DFT results

Ti₅N₂ (C2/c) by DFT-PBEsol -> E_f -1.22 eV atom⁻¹
LaAlGe₂O₇ (P2₁/c) by r2SCAN+rVV10 -> E_f -2.71 eV atom⁻¹
Ca₂Ti₃O₈ (C2/m) by DFT-r2SCAN -> E_f -3.42 eV atom⁻¹
PdHfF₆ (R3̄) by r2SCAN+rVV10 -> E_f -3.05 eV atom⁻¹
orthorhombic CaNbO₃ by DFT-HSE06 -> E_f -2.87 eV atom⁻¹
Fe₅Co₂ (C2/m) by DFT-r2SCAN -> E_f -0.14 eV atom⁻¹
Zn₂GeSiN₄ (P2₁) by DFT-r2SCAN -> E_f -0.64 eV atom⁻¹
Mg6Pt5Cu (P2/m) by DFT-r2SCAN -> E_f -0.78 eV atom⁻¹
Pr₁₇Dy₆LuO₃₆ (P1) by DFT-r2SCAN -> E_f -3.67 eV atom⁻¹
Li₂GeO₃ (lithium metagermanate) (Cmc2₁) by DFT-r2SCAN -> E_f -2.13 eV atom⁻¹
CuGaSeS (Cc) by DFT-r2SCAN -> E_f -0.64 eV atom⁻¹
InGa₇Al₂₄N₃₂ (Cm) by r2SCANh -> E_f -1.38 eV atom⁻¹
MgPSe₂S (C2/m) by r2SCAN+rVV10 -> E_f -0.79 eV atom⁻¹
MnFe5Al4 (C2/m) by DFT-r2SCAN -> E_f -0.17 eV atom⁻¹
TaN (P63/mmc) by DFT-r2SCAN -> E_f -0.98 eV atom⁻¹; vs observed: TaN (phase not stated): formation enthalpy -1.307 eV/atom (298 K)
Co2TaAl (Fm-3m) by DFT-r2SCAN -> E_f -0.50 eV atom⁻¹